First-principles data

Within PBE+D3(BJ), GaInSSe in R3m (uniaxial [11-20] strain of +1.5%) (remark: doubtful) is found to have a relative permittivity ε_r (electronic contribution, averaged over directions) of 7.751 and a long-wavelength refractive index n_∞ averaged over polarisation directions of 2.784.
Within SevenNet-0 (machine-learned potential), PtCr3SeTe3 in P3m1 is found to have an enthalpy of formation of -0.22 eV per atom.
Within MEAM (force field), Ni9Fe2Mn in P4/mmm ((110) biaxial strain, ε = +1.5%) is found to have an E_strained − E_unstrained of 5.196 meV atom⁻¹ and an avg. in-plane stress (+ = tension) of 4.846 GPa.
PbZnS2 in R-3m (-1.5% biaxial strain in the (0001) plane) was studied in AM05, where its hole conductivity effective mass (directional harmonic mean) equals 0.286 m_e.